DFT results

monoclinic Sc<sub>2</sub>AlBP<sub>4</sub> in Pm | PBE | volume: 20 Å³/atom